Crystal  Space group  System  Method  Result
monoclinic Mg3O4Zn  C2/m  biaxially strained by -3.6% in the (001) plane  PBEsol  strain energy per atom 29.46 meV/atom; average in-plane stress (tensile positive) -14.57 GPa
rhombohedral RbS2Y  R-3m  biaxially strained by +2% in the (11-20) plane  PET-OMAD-S (machine-learned potential)  strain energy per atom 5.894 meV/atom; average in-plane stress (tensile positive) 1.765 GPa
orthorhombic GeSc2Se2Te2  Imm2  -1% strain applied along the [010] axis  PBEsol  strain energy per atom 1.370 meV/atom; longitudinal stress in uniaxial tension (+) or compression (−) -1.582 GPa
PrYAl4  F-43m  -1% biaxial strain in the (001) plane  MACE-MPA-0 (machine-learned potential)  strain energy per atom 2.007 meV/atom; average in-plane stress (tensile positive) -1.550 GPa